{"formula": "bare bixbyite-type Y2O3(111)", "case": "ligand transfer O* + SO2Cl2 → O-SO2Cl* + Cl*, which hands Cl to a top Y atom (originally bonded to 5 O), 1.94 nm² cell", "xc": "r²SCAN+rVV10", "length of the new Cl-Y bond in the product [Å]": 2.90, "length of the new S-O bond in the product [Å]": 1.50}